Simulation summary

ScMo5(010) surface (space group Cmmm) (9.6-Å-thick slab) was studied in HSE, where its calculated electronic band gap equals 0.00 eV.